DFT results

At the r2SCAN+U+rVV10 level, MnMgRb₂Br₆ (space group R3̄m) shows a net moment of 0.00 μB per atom.